First-principles data

[HSE06] YLa₃B₄S₁₂ (Pm): calculated smallest direct gap = 2.675 eV
[BEEF-vdW] CuAu-ordered copper indium disulfide, biaxially strained by +1% in the (100) plane: energy relative to the unstrained cell = 1.375 meV/atom, mean in-plane stress, positive in tension = 1.071 GPa